Simulation summary

Crystal, Functional, Remark, Result
a-Si0.68Al0.32O0.754N0.724, r²SCAN+rVV10, a learned potential made the glass, harmonic cV at 500 K 0.976 J/(g K); harmonic cV at 600 K 1.04 J/(g K)
amorphous 67.9ZnO–19Ga2O3–13.1HfO2 (mol%), r²SCAN+rVV10, a learned potential made the glass, material density 6.126 g/cm³; Young's modulus of elasticity 107.054 GPa; mean cation coordination number 4.612; mean nearest-neighbour bond distance 1.978 Å; per-atom formation energy -2.024 eV per atom